DFT results

With r2SCAN, we obtain for tetragonal Mg3Pd12Sn (P4/mmm, no. 123) a mean interband ε2 from 800 to 2500 nm of 47.
Calculations on monoclinic Zr4GaGe3 (Pm, no. 6) with r2SCAN yield a mean interband ε2 from 800 to 2500 nm of 29.
With r2SCAN, we obtain for MgAu5In2 (I4/mmm) a mean interband ε2 from 800 to 2500 nm of 46.
Calculations on Sr2Ir12Si7 (P-3) with r2SCAN yield a mean interband ε2 from 800 to 2500 nm of 34.
Calculations on tetragonal TaCoZn2 (P4mm, no. 99) with r2SCAN yield a mean interband ε2 from 800 to 2500 nm of 34.
Calculations on orthorhombic ScZr (Cmcm, no. 63) with r2SCAN yield a mean interband ε2 from 800 to 2500 nm of 29.
Calculations on orthorhombic Hf2ZrGaN (Cmcm, no. 63) with r2SCAN yield a mean interband ε2 from 800 to 2500 nm of 20.
Calculations on Y2NiSi3 (P6/mmm) with r2SCAN yield a mean interband ε2 from 800 to 2500 nm of 16.